Simulation summary

Ba3IrO6 (space group C2/m, monoclinic), +2.4% biaxial strain in (010), no Poisson relaxation by vdW-DF-cx → net spin moment 0.3 μB/atom
Mn2Fe3Zn3 (space group Pmmm, orthorhombic) by r²SCAN → net spin moment 1.8 μB/atom
CoHfF6 (space group R-3, rhombohedral) by HSE06 → net spin moment 0.4 μB/atom
Mo2Co5Rh (space group Amm2, orthorhombic) by r²SCAN → net spin moment 0.4 μB/atom